Computed values

- near-interfacial O vacancy in the am-Al₂O₃/ZnO(112̄0) heterostructure, 3.8 Å from interface 1 on the ZnO side, site with 4 Zn neighbors: HSE06 hybrid DFT (remark: one site in one model; this method missed its lab check) Fermi contact coupling of 67Zn at the atom carrying the most spin, charge state +1 83.4 MHz